Computed values

gas-phase dissociative ionization e⁻ + CF3C≡CF → CF3CC + F⁺ + 2 e⁻, parent molecule: tetrafluoropropyne
functional: ωB97M-V//ωB97X-D3(BJ)
Eth (thermochemical, 0 K): 23.25 eV

dissociative electron ionisation of an isolated ZnCl(OH) molecule into ZnCl⁺, neutral OH and 2 outgoing electrons
functional: CCSD(T)//ωB97X-D3(BJ)
remark: not checked against measurements
Eth (thermochemical, 0 K): 13.16 eV

the gas-phase dissociative ionization e⁻ + AlCl2(NEt2) → AlCl2 + NEt2⁺ (rearranged) + 2 e⁻
functional: r²SCAN-D4//ωB97X-D3(BJ)
remark: not checked against measurements
Eth (thermochemical, 0 K): 8.90 eV

gas-phase dissociative ionization e⁻ + SnMe3(OSiMe3) → SnMe2(OSiMe3) + CH3⁺ + 2 e⁻
functional: PBE0-D3(BJ)//ωB97X-D3(BJ)
remark: not checked against measurements
Eth (thermochemical, 0 K): 12.86 eV

electron-attachment-induced fragmentation of vapor-phase CoBr3 into CoBr2⁻ and neutral Br
functional: PBE0-D3(BJ)//ωB97X-D3(BJ)
remark: not checked against measurements
Eth (thermochemical, 0 K): -1.06 eV

gas-phase electron-impact dissociative ionization HfF4(C2H4) + e⁻ → C2H4⁺ + HfF4 + 2e⁻
functional: PBE0-D3(BJ)//ωB97X-D3(BJ)
remark: not checked against measurements
Eth (thermochemical, 0 K): 10.53 eV

the gas-phase dissociative ionization e⁻ + IrO2Br → IrO2⁺ + Br + 2 e⁻
functional: ωB97M-V//ωB97X-D3(BJ)
remark: not checked against measurements
Eth (thermochemical, 0 K): 13.43 eV

electron-induced fragmentation of gas-phase MgF into F⁺, a neutral magnesium atom and 2 outgoing electrons
functional: PBE0-D3(BJ)//ωB97X-D3(BJ)
remark: not checked against measurements
Eth (thermochemical, 0 K): 21.85 eV

the gas-phase dissociative ionization e⁻ + MnCl(CO) → MnCl + CO⁺ + 2 e⁻
functional: r²SCAN-D4//ωB97X-D3(BJ)
remark: not checked against measurements
Eth (thermochemical, 0 K): 14.79 eV

the gas-phase dissociative ionization e⁻ + GaF3 → GaF2⁺ + F + 2 e⁻
functional: B2GP-PLYP-D3(BJ)//ωB97X-D3(BJ)
remark: not checked against measurements
Eth (thermochemical, 0 K): 14.37 eV

gas-phase dissociative ionization e⁻ + Ga(NHMe) → Ga⁺ + NHMe + 2 e⁻
functional: CCSD(T)//ωB97X-D3(BJ)
remark: not checked against measurements
Eth (thermochemical, 0 K): 9.36 eV

the gas-phase dissociative ionization e⁻ + SnOI → SnO + I⁺ + 2 e⁻
functional: ωB97M-V//ωB97X-D3(BJ)
remark: not checked against measurements
Eth (thermochemical, 0 K): 11.08 eV

the gas-phase dissociative electron attachment e⁻ + VMe → V + CH3⁻
functional: PBE0-D3(BJ)//ωB97X-D3(BJ)
remark: not checked against measurements; a ground state's spin is unsure
Eth (thermochemical, 0 K): 2.71 eV

the gas-phase dissociative ionization e⁻ + GaCl2(NEt2) → GaCl2⁺ + NEt2 + 2 e⁻
functional: PBE0-D3(BJ)//ωB97X-D3(BJ)
remark: not checked against measurements
Eth (thermochemical, 0 K): 11.16 eV

gas-phase dissociative ionization e⁻ + AuMe(PMe3) → Au(PMe3) + CH3⁺ + 2 e⁻
functional: ωB97M-V//ωB97X-D3(BJ)
remark: not checked against measurements
Eth (thermochemical, 0 K): 13.02 eV

gas-phase dissociative ionization e⁻ + TiCl3(OSiMe3) → TiCl3 + OSiMe3⁺ (rearranged) + 2 e⁻
functional: ωB97M-V//ωB97X-D3(BJ)
remark: not checked against measurements
Eth (thermochemical, 0 K): 10.57 eV